DFT (PBEsol) run on orthorhombic BaHfO₆SrZr (Pmmm), under uniaxial strain of +1% in the [001] direction finished: electron effective mass = 0.48 electron masses
r2SCAN+rVV10 run on trigonal Se (P3₁21), (0001) plane strained biaxially by +3% finished: electron effective mass = 0.26 electron masses
mBJ run on perovskite MgGeO3 (Pnma), +1.5% uniaxial strain along [001] finished: electron effective mass = 0.46 electron masses
GFN1-xTB (tight binding) run on α-Si3N4 (P31c), -1% biaxial strain in the (0001) plane finished: electron effective mass = 0.94 electron masses; vs measured: Si3N4 (amorphous): electron mass = 0.5 m_e (film, approximate value)